Task: estimate the r2SCAN+rVV10 result for HgI2-type zinc(II) chloride.
Answer: minimum zinc–chlorine bond distance d_min 2.27 Å

Q: What does r2SCAN+rVV10 give for Na3ScBr6 (space group P-31c, no. 163)?
A: The minimum scandium–bromine bond distance d_min is 2.66 Å and the minimum sodium–bromine bond distance d_min is 2.88 Å.

Task: estimate the DFT (r2SCAN) result for Pt6ZnIn (space group P4/mmm).
Answer: shortest Pt–Pt distance 2.74 Å, minimum platinum–zinc bond distance d_min 2.74 Å and minimum platinum–indium bond distance d_min 2.80 Å

Q: What does DFT (r2SCAN) give for rubidium metaperiodate (RbIO4) (space group I41/a, no. 88)?
A: The minimum iodine–oxygen bond distance d_min is 1.78 Å and the minimum rubidium–oxygen bond distance d_min is 2.91 Å.

Q: What does r2SCAN+rVV10 give for CH4Co2O7P2 (space group C2/c, no. 15)?
A: The minimum hydrogen–oxygen bond distance d_min is 0.98 Å, the minimum hydrogen–carbon bond distance d_min is 1.09 Å, the minimum phosphorus–oxygen bond distance d_min is 1.52 Å and the minimum cobalt–oxygen bond distance d_min is 1.96 Å.

Task: estimate the DFT (r2SCAN) result for Au2InBi (space group Pmmn, no. 59).
Answer: shortest Au–Au distance 2.75 Å, minimum gold–indium bond distance d_min 2.84 Å and minimum gold–bismuth bond distance d_min 2.99 Å

Task: estimate the r2SCAN+U result for SrVSi2O6 (space group C2/c, no. 15).
Answer: minimum silicon–oxygen bond distance d_min 1.59 Å, minimum vanadium–oxygen bond distance d_min 2.15 Å and minimum strontium–oxygen bond distance d_min 2.50 Å

Task: estimate the DFT (r2SCAN) result for Mo2RhB2 (space group Immm, no. 71).
Answer: shortest B–B distance 1.79 Å, minimum rhodium–boron bond distance d_min 2.18 Å and minimum molybdenum–boron bond distance d_min 2.32 Å